Crystal	Case	Method	Remark	Result
β-Si3N4(0001) surface terminated with 6.0 F and 6.0 NH per nm²	ligand transfer F* + SOCl2 → Cl* + SOFCl, which hands Cl to a top Si atom (originally bonded to 3 N and 1 F), 1.50 nm² cell	r2SCAN+rVV10	-	Bader charge of the reacting Si atom in the activated complex 3.14 e; Bader charge of the reacting F atom in the activated complex -0.69 e; Bader charge of the reacting S atom in the activated complex 2.01 e; Bader charge of the reacting Cl atom in the activated complex -0.60 e
α-cristobalite SiO2(101) at a hydroxyl coverage of 4.9 nm⁻² (one OH per silanol Si)	reaction O-SiH2(NMe2)* + H2O → O-SiH2(OH)* + HNMe2 (co-reactant's ligand exchange; following O-H* + SiH2(NMe2)2 → O-SiH2(NMe2)* + HNMe2; the grafted Si is bonded to one O of the surface), 1.63 nm² cell	r2SCAN+rVV10	charges from the smooth valence density	atoms-in-molecules (Bader) charge on the reacting silicon in the activated complex 2.90 e; atoms-in-molecules (Bader) charge on the reacting nitrogen in the activated complex -1.41 e
H-covered 4H-SiC(0001) with one adatom bound to each topmost Si	etch step (*C)3Si• + HF(g) → (*C)3SiF + H(g) (the dangling bond taking F from HF), 0.98 nm² cell	r2SCAN+rVV10	on the hexagonally stacked one of this polytype's two terraces; charges from the smooth valence density	Bader charge Q_B (reacting Si, TS) 2.62 e; Bader charge Q_B (reacting F, TS) -0.67 e; Bader charge Q_B (reacting H, TS) 0.05 e